DFT results

r2SCAN meta-GGA run on ZnIn2TiO6 [#146] finished: density = 6.33 g/cm³, energy above competing phases = 65 meV/atom, cohesive energy = 4.99 eV/atom
r²SCAN+D4 run on dehydroxylated pyrophyllite (Al2Si4O11) [#2] finished: calculated band gap = 4.97 eV
G₀W₀@r²SCAN run on LiAl(CO3)2 [R-3] finished: calculated band gap by G0W0 = 8.70 eV
r2SCAN meta-GGA run on Li2Pt3As [#166] finished: shear modulus = 54 GPa, Young's modulus = 142 GPa
r2SCAN meta-GGA run on CsRbLiPO4 [#62] finished: volume = 17.3 Å³/atom
r2SCAN meta-GGA run on Na2MgNb4O8 [#10] finished: shear modulus = 117 GPa, Young's modulus = 285 GPa
r2SCAN meta-GGA run on Ba2WO2N2 [#62] finished: energy of formation = -1.97 eV/atom
DFT-LDA run on TiPd3 [P63/mmc] finished: energy of formation = -0.69 eV/atom
r2SCAN meta-GGA run on HfTi5Bi2 [P4/mmm] finished: bulk modulus = 107 GPa
r2SCAN meta-GGA run on Zr2Fe3Pd [#166] finished: energy of formation = -0.25 eV/atom
HSE06 hybrid DFT run on TlGdSe2 [#227] finished: calculated least direct gap = 2.06 eV, calculated band gap with spin-orbit coupling = 1.73 eV
r2SCAN meta-GGA run on CuGaTeS [#24] finished: electronic permittivity by r2SCAN = 9.73
r²SCAN+rVV10 run on Sr3Sn2Se5 [#5] finished: net moment = 0.00 μB/atom
DFT (PBEsol) run on Hf5Ge2B8 [#187] finished: calculated band gap = 0.00 eV
r²SCAN+rVV10 run on BaAl2Sb2 [#194] finished: energy of formation = -0.57 eV/atom
r²SCANh run on NaBa4SiS4 [#82] finished: volume = 31.7 Å³/atom